| compound | symmetry | system | method | calculated band gap [eV] |
|---|---|---|---|---|
| carbon diselenide | #136 | - | rVV10 | 1.9 |
| Pt3TiS3Te4Se | #8 | +1.6% biaxial strain in the (100) plane | r²SCAN+D3(BJ) | 0.0 |